With HSEsol+SOC, we obtain for a (101̄0)-oriented surface of Ta₂RuAl₃ (P6₃/mmc, #194) (13.3 Å slab) a work function Φ of 4.2 eV.

Calculations on a (101̄0)-oriented surface of NiCu₅ (P3̄m1, #164) (6.5 Å slab) with HISS (remark: doubtful) yield a work function Φ of 4.3 eV.

With PBEsol, we obtain for a (100)-oriented surface of AgSO₄ (I4̄, #82) (5.9 Å slab) a work function Φ of 7.2 eV.

Calculations on a (001)-oriented slab of HfNb₆Mo₂ (thickness: approx. 9 Å, indexing: ordered cell, substitution: V for outermost Nb) with PBEsol yield a work function Φ of 3.8 eV.

With r²SCAN+SOC, we obtain for the (001) surface of Mo (Pm-3n) (8.1 Å film) a work function Φ of 4.2 eV. As measured, Mo (Im-3m) has a work function of 4.5 eV (single crystal, (001) face, thermionic emission).

With HSE06, we obtain for a (110)-oriented surface of BaZn₂ (Imma, #74) (8.4 Å slab) a work function Φ of 2.6 eV.

With LDA, we obtain for a (101̄0)-oriented surface of Ni₂Zn₂Ge (P3̄m1, #164) (6.8 Å slab) a work function Φ of 4.6 eV.

Calculations on a freestanding sheet of VSnS₄ (C2/m, #12) (1 ML) with r²SCAN+D3(BJ) (remark: doubtful) yield a work function Φ of 6.3 eV.

With r2SCAN, we obtain for a (101)-oriented surface of Hf₅RhSb₂ (I4/mcm, #140) (9.8 Å slab) a work function Φ of 3.7 eV.

Calculations on a Bi_Pt center in a sheet of HfSnPtS₆ (substituted fraction x = 1/4) with r2SCAN yield a work function Φ of 6.5 eV.

With TASK, we obtain for a (101̄0)-oriented slab of Ca₂YGa₆ (~13 Å thick ({11-20} of the parent hexagonal lattice)) a work function Φ of 3.9 eV.

With LDA, we obtain for a (100)-oriented slab of WPd₃ (t_film ≈ 9 Å, surface ∥ parent {0001}_hex, Au replacing the outermost Pd) a work function Φ of 5.5 eV.